Simulation summary

Magnesium at the scandium position (MgSc) in O6 Sc3 Y1 (space group Ia3̄) was studied in r2SCAN with HSE06 band edges, where its zero phonon line (electron capture at charge 0) equals 4.34 eV, its relaxation energy (electron capture at charge 0) equals 1.12 eV, its mean phonon energy (electron capture at charge 0) equals 56 meV, its lower bound on the Huang Rhys factor (electron capture at charge 0) equals 19.9, its classical barrier to nonradiative capture (electron capture at charge 0) equals 2.33 eV and its emission peak if radiative (electron capture at charge 0) equals 3.23 eV.

Nitrogen at the oxygen position (NO) in B10 H4 K4 O19 (space group C2/c) (at (0.17, 0.49, 0.03), Wyckoff 8f) was studied in r2SCAN with HSE06 band edges, where its zero phonon line (electron capture at charge 0) equals 4.07 eV, its relaxation energy (electron capture at charge 0) equals 1.40 eV, its mean phonon energy (electron capture at charge 0) equals 120 meV, its classical barrier to nonradiative capture (electron capture at charge 0) equals 1.27 eV, its emission peak if radiative (electron capture at charge 0) equals 2.67 eV and its emission width at 300 K (electron capture at charge 0) equals 0.98 eV.